Within r2SCAN+D4, Cu2InAlTe4 (I-4) is found to have a volume of 28 Å³/atom. GaCr2C (R-3m, #166) was studied in PBEsol+DMFT, where its largest lasting moment of a d shell in the paramagnet equals 0.535 μB, its largest instantaneous moment of a d shell equals 1.988 μB and its mass enhancement of the quasiparticles equals 1.475.